Simulation summary

Within SevenNet-0 (machine-learned potential), Sn2Pd3Ge in R-3m, no. 166 is found to have an elastic tensor component C11 of 116.4 GPa, an elastic tensor component C12 of 84.10 GPa, an elastic tensor component C13 of 82.68 GPa, an elastic tensor component C33 of 157.6 GPa and an elastic tensor component C44 of -5.94 GPa.